{"formula": "In4PSb3", "sg": "P-4m2", "xc": "SevenNet-l3i5 (machine-learned potential)", "elastic constant C44 [GPa]": 18.62, "Poisson's ratio (Hill average)": 0.332, "Vickers hardness (empirical estimate) [GPa]": 2.373, "longitudinal speed of sound in a polycrystal [km/s]": 3.454, "transverse speed of sound in a polycrystal [km/s]": 1.734, "elastic Debye temperature [K]": 178.8}